Calculated properties

DFT-HSE06 run on c-In2O3, magnesium dopant on an indium site neighboring a zirconium dopant on an indium site (Mg_{In}–Zr_{In}), most stable configuration of each charge state (remark: the supercell may bias an open shell's anisotropy; not checked against measurements) finished: ε(+1/0) − E_VBM at ΔV/V = -1.5% (hydrostatic) = 0.382 eV, ε(+1/0) − E_VBM at ΔV/V = +1.5% (hydrostatic) = 0.425 eV, thermodynamic transition level +1/0 above the valence band edge for -2% biaxial strain on (001), in the most stable defect orientation = 0.442 eV, thermodynamic transition level +1/0 above the valence band edge for +2% biaxial strain on (001), in the most stable defect orientation = 0.451 eV, (+1/0) charge transition level above the VBM at -1% strain under uniaxial stress along [110], most favorable defect orientation = 0.414 eV, (+1/0) charge transition level above the VBM at +1% strain under uniaxial stress along [110], most favorable defect orientation = 0.416 eV
HSE06 on r2SCAN geometries run on a-GaZnO (Ga:Zn = 5:1), Zn atom (neighbours O at 1.90, 1.91 and 1.94 Å; nearest metal Ga at 3.04 Å; 4.52 Å from the defect) at an O vacancy with one H 2.9 Å away (charge 0; as H on metal; the missing O was bonded to 3 Ga; the metals nearest to the vacant site are Ga at 1.7 Å, Ga at 1.8 Å, Ga at 2.2 Å, Ga at 3.4 Å and Ga at 3.4 Å) (remark: a learned potential made the glass; this form is never the stable one in HSE06) finished: spin-up minus spin-down s-electron count in the atomic PAW sphere = 0.003 electrons, l = 1 projected spin population in the atom's PAW augmentation sphere = 0.003 electrons, d-projected spin population within the atomic PAW sphere = 0.002 electrons